DFT results

Compound, Space group, Theory, Result, experiment
Hf2AuBe2, I4/mmm, r²SCAN, density 11.74 g/cm3; ΔE vs. competing phases 576 meV/atom; cohesive energy Ec 4.65 eV/atom; density of states at the Fermi level 0.61 per eV per atom, -
mercury(II) tungstate (HgWO₄), "P2/c, No. 13", r2SCAN+rVV10, density 9.62 g/cm3; ΔE vs. competing phases 14 meV/atom; cohesive energy Ec 5.15 eV/atom, "HgWO4 (monoclinic, C2/c): density 9.212 g/cm³"